Task: estimate the r2SCAN+rVV10 result for In_5 on hydroxylated monoclinic HfO2(-111), terminal OH density 2.3 nm⁻², bridging OH density 2.3 nm⁻² (lowest flat-lying form) (remark: the flat form isn't level).
Answer: minimum In–In distance within the cluster 2.89 Å, min. distance to a surface oxygen atom 2.33 Å, Σq_Bader over the cluster atoms 0.67 e, cluster-projected net spin moment, Hirshfeld scheme 0.6 μ_B and cluster–substrate binding energy excluding the relaxation of the detached cluster (positive = bound) 2.82 eV